- rhombohedral TaNbC2 in R-3m, No. 166, pressure: 3 GPa: DFT-PBEsol ΔV/V0 -0.881 %